Task: estimate the rVV10 result for Hf₃STe₅ in R3.
Answer: ΔHf -0.91 eV atom⁻¹

Task: estimate the PET-MAD-S 1.6 (machine-learned potential) result for MgAu₂SiTe₄ in I4̄.
Answer: ΔHf -0.27 eV atom⁻¹

Task: estimate the DFT-PBEsol result for Li₂ThSr₂Te₅ in C2/m.
Answer: ΔHf -1.33 eV atom⁻¹

Task: estimate the DFT-PBEsol result for SnCd₃Te₄ in I4̄2m.
Answer: ΔHf -0.24 eV atom⁻¹

Q: What does BEEF-vdW give for Zr₃WSi₃Ge in Pm (remark: doubtful: it includes the strain energy of another functional's geometry)?
A: The ΔHf is -0.56 eV atom⁻¹.

Task: estimate the DFT-r2SCAN result for RbCs2As in Fm-3m.
Answer: ΔHf -0.35 eV atom⁻¹

Q: What does DFT-HSE06 give for PdMn in P4/mmm?
A: The ΔHf is -0.69 eV atom⁻¹.

Task: estimate the DFT-PBEsol result for TlCs₂Cl₅ in I4mm.
Answer: ΔHf -1.45 eV atom⁻¹

Task: estimate the PET-OMAD-S (machine-learned potential) result for SnIrZrLi in F4̄3m.
Answer: ΔHf -0.75 eV atom⁻¹

Q: What does DFT-HSE06 give for BaSe₂S in P4̄2₁m?
A: The ΔHf is -1.14 eV atom⁻¹.

Task: estimate the DFT-HSE06 result for Sc₂AgAsSe₂ in I4̄m2.
Answer: ΔHf -1.15 eV atom⁻¹

Task: estimate the SevenNet-0 (machine-learned potential) result for Sr2AlO3H in I4mm.
Answer: ΔHf -2.44 eV atom⁻¹

Task: estimate the DFT-r2SCAN result for MgSr₄S₅ in I4/mmm.
Answer: ΔHf -2.25 eV atom⁻¹

Q: What does WC give for Ru₂MoNb₃ in P4/mmm?
A: The ΔHf is -0.21 eV atom⁻¹.

Q: What does DFT-r2SCAN give for AgCuCdGeSe3S in P1?
A: The ΔHf is -0.42 eV atom⁻¹.

Q: What does optB86b-vdW give for SnPb₂MgTe₂S₂ in P2/m (remark: doubtful: it includes the strain energy of another functional's geometry)?
A: The ΔHf is -0.58 eV atom⁻¹.

Q: What does DFT-r2SCAN give for AlCd₂AgSe₄ in I4̄2m?
A: The ΔHf is -0.75 eV atom⁻¹.

Q: What does DFT-r2SCAN give for NbVFe in Imma (remark: doubtful: a missing or small moment may come from starting with too little spin, or none)?
A: The ΔHf is 0.00 eV atom⁻¹.

Q: What does DFT-PBEsol give for GaNaFr₂Cl₅F in I4mm?
A: The ΔHf is -1.85 eV atom⁻¹.

Q: What does r²SCAN+rVV10 give for TaRu5Si4 in P4/mmm (remark: doubtful: it includes the strain energy of another functional's geometry)?
A: The ΔHf is -0.62 eV atom⁻¹.

Task: estimate the r²SCAN+SOC result for Ga₂GeS in R3̄m.
Answer: ΔHf -0.09 eV atom⁻¹

Q: What does SevenNet-l3i5 (machine-learned potential) give for Rb2AgAlCl6 in Fm-3m?
A: The ΔHf is -1.55 eV atom⁻¹.

Task: estimate the TM result for Cu₄SrSb₂ in R3̄m (remark: doubtful: the cell isn't fully relaxed).
Answer: ΔHf -0.28 eV atom⁻¹

Q: What does SCAN give for PbCd₆Te₇ in R3m (remark: doubtful: it includes the strain energy of another functional's geometry)?
A: The ΔHf is -0.43 eV atom⁻¹.